Crystal	Symmetry	System	Method	Remark	Result
Ca2VO3	#71	double counting: following, bands: r2scan, kelvin: 600	r2SCAN+DMFT at 600 K, paramagnetic	-	gap of the paramagnet by DMFT 0.0 eV; paramagnet's largest lasting local moment along one axis by DMFT 1.88 μB; largest instantaneous local moment along one axis by DMFT 2.30 μB
NiVO4	#63	double counting: following, bands: r2scan, kelvin: 600	r2SCAN+DMFT at 600 K, paramagnetic	-	gap of the paramagnet by DMFT 0.0 eV; paramagnet's largest lasting local moment along one axis by DMFT 0.90 μB; largest instantaneous local moment along one axis by DMFT 1.39 μB
Fe7Si4O16	#14	-	PBEsol+DMFT at 600 K, paramagnetic	probably too wide	gap of the paramagnet by DMFT 4.15 eV
Mn7F16	#148	-	PBEsol+DMFT at 600 K, paramagnetic	probably too wide	gap of the paramagnet by DMFT 4.28 eV
Ni5SiO4(BO3)2	#62	double counting: following, bands: r2scan, kelvin: 600	r2SCAN+DMFT at 600 K, paramagnetic	-	gap of the paramagnet by DMFT 5.6 eV; paramagnet's largest lasting local moment along one axis by DMFT 1.89 μB; largest instantaneous local moment along one axis by DMFT 1.92 μB
Fe2O(PO4)	#15	-	PBEsol+DMFT at 600 K, paramagnetic	probably too wide	gap of the paramagnet by DMFT 4.1 eV